DFT results

compound	system	functional	shortest intermolecular d(O···O) [Å]	minimum intermolecular Ru–O distance [Å]
solid FeRu2(CO)12	molecular crystal, space group Aea2, 4 formula units per primitive cell	rev-vdW-DF2	3.01	3.67